DFT results

orthorhombic TiPtMgO4 [Imma, No. 74], [001] axis strained by +2%, remaining dimensions unchanged / MACE-MPA-0 (machine-learned potential) / energy relative to the unstrained cell 1.475 meV/atom / uniaxial stress, positive in tension 1.994 GPa